According to ωB97M-V//ωB97X-D3(BJ), gaseous WCp(CO)(NO) (name: carbonyl(cyclopentadienyl)(nitrosyl)tungsten) (remark: not checked against measurements) has a vertical electron detachment energy of the anion of 1.94 eV.
At the ωB97M-V//ωB97X-D3(BJ) level, gaseous Pt(OAc) (name: (acetato)platinum) (remark: not checked against measurements; unsure, as CCSD(T) disagrees) shows a vertical photodetachment energy of the anion in its rearranged form of 2.48 eV.
At the CCSD(T)//ωB97X-D3(BJ) level, gaseous PtOF (name: fluorooxoplatinum) (remark: not checked against measurements) shows a vertical electron detachment energy of the anion of 3.78 eV.
According to B2GP-PLYP-D3(BJ)//ωB97X-D3(BJ), gaseous InMe3(NMe3) (name: trimethyl(trimethylamine)indium) (remark: not checked against measurements; the ion is at best metastable) has a vertical detachment energy of the anion (weakly bound fragments) of 1.04 eV.